NaTaO₃ perovskite, (110) film at +2% biaxial strain, space group Pna21 | r2SCAN+rVV10 (remark: not checked against measurements) | average Na bond length 2.571 angstrom | minimum bond length around Na 2.401 angstrom | effective co-ordination number of sodium 8.2 | maximum atomic displacement of Na relative to its ideal position 0.17 angstrom | average Ta bond length 1.986 angstrom | minimum bond length around Ta 1.954 angstrom